- OH-terminated amorphous Al₂O₃ (7.2 OH nm⁻²), F atom (in ClF; bonded to Cl) of reacted ClF3 (split into ClFO (with O from the slab, with no bond to the surface) and 2 × F (on Al)), at a coverage of 0.90/nm²: r²SCAN on r²SCAN+rVV10 geometries (remark: one small patch, and a learned potential made the glass; the surface is metastable, as it has a lower form; other products may be lower) Bader atomic charge q(F) in the electronic ground state -0.43 e
- gaseous OEt, name: ethoxyl radical: PBE0-D3(BJ)//ωB97X-D3(BJ) (remark: not checked against measurements; a structure keeps a stray imaginary mode) vertical IP 10.23 eV, adiabatic ionization energy (rearranged cation) 6.41 eV, vertical electron affinity (VEA) 1.29 eV
- wurtzite ZnO with Li on 4.17% of the cation sites and In on 4.17% of the cation sites, stress-free, one quasi-random Zn44Li2In2O48 cell, single domain: LDA (remark: not checked against measurements) elastic tensor component C11 208 GPa, elastic tensor component C12 129 GPa, elastic tensor component C13 115 GPa, elastic tensor component C33 218 GPa, elastic tensor component C44 36 GPa
- α-cristobalite SiO2(101) with 4.9 single silanols per nm², reaction Hf-O-H* + Hf(NMe2)4 → Hf-O-Hf(NMe2)3* + HNMe2 (next cycle's ligand exchange; following O-H* + HfCl4 → O-HfCl3* + HCl and then O-HfCl3* + H2O → O-HfCl2(OH)* + HCl and then O-HfCl2(OH)* + H2O → O-HfCl(OH)2* + HCl and then O-HfCl(OH)2* + H2O → O-Hf(OH)3* + HCl; the grafted Hf is bonded to one O and one OH of the surface), 1.63 nm² cell: rev-vdW-DF2//r²SCAN+rVV10 (remark: not checked against measurements; other bonds change too) reaction energy with both reactants and products at infinite separation -1.35 eV, ΔE_rxn from the separated reactants to the adsorbed products, prior to desorption -2.64 eV, product desorption energy 1.28 eV
- (110) surface of molybdenum carrying 5.4 Cl per nm² on the terrace, etch step *MoCl3 + *Cl → MoCl4(g) (the Mo is an adatom, and takes Cl from the terrace), in-plane supercell area: 1.12 nm2: r²SCAN+rVV10 (remark: not checked against measurements) E_rxn to the adsorbed product (lowest-energy configuration found) -0.77 eV
- gas-phase reaction Al(CH3CH(CH2)CH3)2(Me-amd) → Al(CH3CH(CH2)CH3)(Me-amd)(CH3) + CH3CHCH2, Me-amd: N,N'-dimethylacetamidinate: transition-state theory on ωB97M-V//PBE0-D3(BJ) with Lindemann falloff (remark: this method missed its lab check on main-group rates) log10(k_uni/s⁻¹) at 300 °C, 100 Pa N₂ buffer gas -7.2
- amorphous InZnO_x (In/Zn = 1/3), Zn atom (neighbours O at 1.94, 1.95, 1.97 and 2.03 Å; H at 1.85 Å; nearest metal Zn at 2.70 Å; 1.85 Å from the defect) at interstitial H (charge 0; as H on metal; nearest metals Zn at 1.7 Å, Zn at 1.9 Å, In at 2.1 Å, In at 2.7 Å and Zn at 3.1 Å): HSE06 on r²SCAN geometries (remark: a learned potential made the glass; the structure isn't a minimum in HSE06; this form is never the stable one in HSE06) site-projected s spin magnetisation (PAW sphere) -0.009 electrons, on-site p spin magnetisation within the PAW radius -0.009 electrons, d-projected spin population within the atomic PAW sphere 0.043 electrons
- cleavage of the Ge-H bond in GeF₃-H by aqueous F⁻, 3 additional H2O treated explicitly, etchant at 1 mol dm⁻³, associative route as a second alternative to the lowest found: r²SCAN-D4/SMD//B3LYP-D4 (remark: this method missed its lab check; rough, as a constrained structure stands in for a saddle; ωB97M-V's barriers for Ge and SiGe are far above those from measured etch rates) Gibbs free energy barrier at 25 °C (largest rise from the reactants or any preceding minimum) 73.9 kJ mol⁻¹
- CH₂C(O)CH₂O* → CH₂C(O)CHO* + H* on Cu(111): harmonic transition-state theory on rev-vdW-DF2 (remark: this method missed its lab check on barriers) 200 °C forward rate constant, log10(k/s⁻¹) 4.4, 300 °C forward rate constant, log10(k/s⁻¹) 6.0, 400 °C forward rate constant, log10(k/s⁻¹) 7.1, 300 °C reverse rate constant per site at unit coverages, log10(k/s⁻¹) 7.5
- Si–N bond cleavage in the silicon nitride cluster model Si(NH₂)₂(OH)-NHSiH₃ by HF with HCl in aqueous solution, 3 additional explicit water molecules, 1 M preassociated etchant, associative pathway: ωB97M-V/SMD//B3LYP-D4 (remark: this method missed its lab check) ΔE_elec of the reactant complex vs. separated reactants -97.7 kJ mol⁻¹, electronic energy of TS1 (Si–F bond formation) relative to the isolated reactants -95.1 kJ mol⁻¹, ΔEel (separated reactants → INT1 adduct) -195.2 kJ mol⁻¹, electronic energy of the second intermediate (adduct) relative to the isolated reactants -190.3 kJ mol⁻¹, electronic energy of the third saddle point (H transfer) relative to the separated-reactant limit -166.9 kJ mol⁻¹, ΔE(IM3, adduct) relative to separated reactants -167.5 kJ mol⁻¹
- a-InGaZnO₄, O atom (neighbours Ga at 1.86 Å (which has 4 O), Zn at 1.95 Å (4 O), In at 2.13 Å (6 O); 1.99 Å from the defect) at an O vacancy (charge +2; the missing O was bonded to 2 Ga and 1 Zn; nearest metals Ga at 2.1 Å, Zn at 2.2 Å, Ga at 2.6 Å, Zn at 3.0 Å and In at 3.2 Å), spectrum broadened by 1 eV, photon energies calibrated using the experimental ZnO peak: r²SCAN with half a core hole (remark: not checked against measurements; a learned potential made the glass) O K-edge XAS peak cross-section (1st of 4 peaks) 0.96 Mb, σ_peak (O K-edge, 2nd of 4 peaks) 1.12 Mb, photoabsorption cross-section σ at the 3rd of 4 O K-edge peaks 0.73 Mb, maximum cross-section of the 4th of 4 peaks in the O K-edge absorption spectrum 0.58 Mb
- bare NiAl(110) versus amorphous SiO2 with 4.1 OH per nm², initial uptake of bis(cyclopentadienyl)ruthenium with no inhibitor, precursor at 10 Pa: transition-state theory on rev-vdW-DF2//r²SCAN+rVV10 (no better than guessing on published processes) (remark: this method missed its lab check on sticking probabilities; first steps on ideal surfaces, not a film's selectivity; one patch of a glass that a learned potential made; the slab has a lower form; this approach missed its lab check on selectivity; uptake on NiAl(110) may be too high) log₁₀(r(NiAl(110))/r(SiO₂)), T = 150 °C 11.7, log₁₀(r(NiAl(110))/r(SiO₂)), T = 250 °C 8.7, log₁₀(r(NiAl(110))/r(SiO₂)), T = 350 °C 6.7
- wz-Ga₀.₇₅Sc₀.₂₅N with a cation-site Lu concentration of 4.17%, cell and ions relaxed to zero stress, single Ga₃₄Sc₁₂Lu₂N₄₈ SQS cell: r²SCAN+rVV10 effective coordination number of nitrogen 3.9, average bond length lav of N 1.986 Å
- a-In–Ga–Zn–O with cation ratio In:Ga:Zn = 1:1:4, Zn atom (bonded to 3 O; to 4 O without the defect; 1.94 Å from the defect) at an O vacancy (charge 0; the missing O was bonded to 4 Zn; nearest metals Zn at 1.7 Å, Zn at 1.9 Å, Zn at 1.9 Å, Zn at 3.0 Å and In at 3.4 Å): HSE06 on r²SCAN geometries (remark: such values missed their lab check; a learned potential made the glass; the sign means little, as η is near 1) QCC C_Q for Zn-67 -19.3 MHz
- C interstitial at the asymmetric 70° (10 6̄ 4̄ 1)/(8 6̄ 2̄ 9̄) grain boundary in hcp Ru, number 89 of 94 candidate sites, most stable first, ranked by a machine-learned force field, solute areal density 0.99 nm⁻²: RPBE (remark: not checked against measurements) E_seg relative to the most stable site in bulk Ru (negative if bound) 0.48 eV
- a 5-layer stack of MoS2 in AbA BcB AbA BcB CbC stacking, sites lettered from the bottom, anions in capitals: rev-vdW-DF2 (remark: not checked against measurements) difference in mean electrostatic potential at the atomic sites (layer 2 minus layer 1, counted from the bottom) -51.2 mV, difference in mean electrostatic potential at the atomic sites (layer 3 minus layer 2, counted from the bottom) 60.4 mV, difference in mean electrostatic potential at the atomic sites (layer 4 minus layer 3, counted from the bottom) -62.2 mV, difference in mean electrostatic potential at the atomic sites (layer 5 minus layer 4, counted from the bottom) -10.2 mV
- monoclinic HfO2 (P21/c), Si on Hf's site next to a vacancy of O, charge +1, spin 1/2, on the O site with 3 Hf at a mean 2.08 Å, about C1 symmetry, nucleus: O with 3 Hf at 2.04 to 2.11 Å, 3.53 Å from the atom with the most spin: r²SCAN on HSE06 geometries (remark: this charge is never the stable one; in a test radical the isotropic part was over 25% off the all-electron value) isotropic ¹⁷O hyperfine constant A_iso -16.1 MHz, A_dip(¹⁷O) (A∥ = A_iso + 2A_dip) -4.24 MHz
- beta-gallia (C2/m), nickel incorporated on the gallium sublattice, Wyckoff letter i, multiplicity 4, first shell of 6 O, mean neighbour distance 2.00 Å, atoms exchanged with the pure elements: r²SCAN with HSE06 band edges (remark: not checked against measurements) formation energy (EF = Eg/2) 3.03 eV, equilibrium charge state for a mid-gap Fermi level 0.00 e
- fourth transition state in the aqueous cleavage of the Si-O bond of Si(OSiH3)(OH)2-OSiH3 (a cluster model of SiO2) by water, 3 further explicit waters, in pure water, associative path; at this point: Si-O breaks: B3LYP-D4/C-PCM d(Si–O) for the bond to the leaving group 2.278 Å, imaginary frequency magnitude 142 cm⁻¹
- gas-phase conversion of WF₆ to W(SiCl₃)F₅ via silylation by SiHCl₃ with release of HF: transition-state theory with Eckart tunneling on CCSD(T)//ωB97X-D3(BJ) (remark: not checked against measurements; its basis overbinds saddles with such heavy atoms, so the barrier is probably too low) log10 k_HPL at 100 °C (k in cm³/molecule/s) -47.1, log10 k_HPL at 200 °C (k in cm³/molecule/s) -40.2, log10 k_HPL at 300 °C (k in cm³/molecule/s) -35.7, log10 k_HPL at 400 °C (k in cm³/molecule/s) -32.5
- diamond-cubic Ge (Fd-3m), interstitial B, charge +1: PBEsol (partly with r²SCAN force constants) + T-matrix (remark: not checked against measurements; from a small supercell, whose images affect the defect strongly; the host's gap nearly or wholly closes in this functional; the force constants are rough) resonance frequency for phonon scattering 3.5 THz
- amorphous InZnO_x (In/Zn = 1/5), Zn atom (neighbours O at 1.92, 1.98 and 2.00 Å; H at 1.71 Å; nearest metal Zn at 2.85 Å; 1.71 Å from the defect) at an O vacancy holding one H (charge +1; as H on metal; the missing O was bonded to 4 Zn; nearest metals Zn at 1.8 Å, Zn at 1.8 Å, Zn at 2.4 Å, Zn at 2.9 Å and Zn at 3.1 Å): r²SCAN (remark: such values missed their lab check; a learned potential made the glass) QCC C_Q for Zn-67 -10.6 MHz, EFG tensor asymmetry 0.72
- CoAl (cobalt monoaluminide) (Pm3̄m), random distribution of cobalt vacancies, 6.1 defects per 100 lattice sites, i.e. 12% of the Co sublattice: LDA on PBEsol geometries Fermi-level DOS per atom 0.36 states/(eV atom)
- the gas-phase dissociation i-C3F7⁺ → CF3CCF3⁺ (rearranged) + F, parent molecule: heptafluoroisopropyl radical: ωB97M-V//ωB97X-D3(BJ) (remark: not checked against measurements) dissociation energy D_0 3.21 eV